formula & space group & theory & net spin moment [μB/atom] \\
\hline
Zn₁₆TaNb₇N₂₄ & No. 6 & r²SCANh & 0.00 \\
YHfN₂ & No. 166 & GGA-PBEsol & 0.00 \\
CuHgAuSnTe₃S & No. 8 & r²SCAN+rVV10 & 0.00 \\
CuInSiS4 & I-4 & r²SCANh & 0.00 \\